## PdNiGe2 (Pmn21)
RPBE results
density of states within about 0.4 eV of the Fermi level: 0.332 states/eV per atom

## TaNbMo2P4 (Amm2), Pb substituting for Mo (site 1 of 2), 1 in 6
DFT-r2SCAN results
density of states within about 0.4 eV of the Fermi level: 0.425 states/eV per atom

## CuPt-ordered Ga2AsSb, Hg incorporated on the Ga sublattice (HgGa) (next to 3 As and 1 Sb), 1 in every 14 substituted
DFT-PBE results
remark: doubtful
density of states within about 0.4 eV of the Fermi level: 0.137 states/eV per atom

## CoNiAl2 (#44), neutral Co vacancy (VCo) (site 3 of 3), simulation box of 24 atoms
LAK results
density of states within about 0.4 eV of the Fermi level: 0.323 states/eV per atom
spin polarisation near the Fermi level: 7.40 %
net spin moment of the cell: 5.172 μB
largest spin moment on one atom: 1.192 μB

## TiCoAgAl (#99), Hf incorporated on the Ti sublattice (HfTi), -3.6% biaxial strain in the (001) plane, 1/8 doping
DFT-PBEsol results
density of states within about 0.4 eV of the Fermi level: 0.744 states/eV per atom
net spin moment of the cell: 0.058 μB
largest spin moment on one atom: 0.005 μB
spin polarisation near the Fermi level: 0.53 %

## Hf2MoWFe8 (#156)
DFT-PBEsol results
remark: doubtful
density of states within about 0.4 eV of the Fermi level: 1.268 states/eV per atom
spin polarisation near the Fermi level: 2.43 %
largest spin moment on one atom: 1.144 μB

## B2CTe, nanosheet
DFT-PBEsol results
density of states within about 0.4 eV of the Fermi level: 0.247 states/eV per atom

## bcc iron (#229), substitutional Mo dopant (MoFe), 1 in every 32 substituted
DFT-PBE results
remark: doubtful
density of states within about 0.4 eV of the Fermi level: 0.831 states/eV per atom
spin polarisation near the Fermi level: 18.96 %
net spin moment of the cell: 69.11 μB
largest spin moment on one atom: 2.502 μB

## SnGe2Sb2Te6 (#8), Cu incorporated on the Ge sublattice (CuGe) (site 1 of 2), 1 in every 6 substituted
rVV10 results
density of states within about 0.4 eV of the Fermi level: 0.211 states/eV per atom

## Ru2Al3 (#139)
DFT-r2SCAN results
density of states within about 0.4 eV of the Fermi level: 0.280 states/eV per atom

## IrPtRh2Ni2Al6 (#107)
DFT-PBEsol results
remark: doubtful: the average over energy may be far from the value at the Fermi level itself, and can even change the other way
density of states within about 0.4 eV of the Fermi level: 0.382 states/eV per atom

## HfZrB4 (#71)
DFT-PBE results
density of states within about 0.4 eV of the Fermi level: 0.096 states/eV per atom
Drude plasma energy (mean over directions): 4.451 eV
resistivity times mean free path, ρλ (mean over directions): 23.39 10⁻¹⁶ Ω m²
energy of mixing from HfB2 and ZrB2 in the P6/mmm structure: -0.568 meV/atom

## Ag3NO4 (#218)
PBE+D3 results
remark: doubtful
density of states within about 0.4 eV of the Fermi level: 0.066 states/eV per atom

## TiNbO4 (#65)
RPBE results
remark: doubtful
density of states within about 0.4 eV of the Fermi level: 0.498 states/eV per atom

## Pt3Ni5Ge2Si2 (P3m1)
rSCAN results
density of states within about 0.4 eV of the Fermi level: 0.396 states/eV per atom

## 211 MAX phase Nb2AlC, B incorporated on the C sublattice (BC), 12.5% B doping
DFT (LDA) results
density of states within about 0.4 eV of the Fermi level: 0.373 states/eV per atom